First-principles data

Crystal & Symmetry & System & Theory & Remark & Surface energy [J/m2] \\
\hline
tetragonal TiIrCoAl(110) surface & P4mm, tetragonal & 6.4 Å film & HSE & doubtful: it includes the strain energy of another functional's geometry & 1.9 \\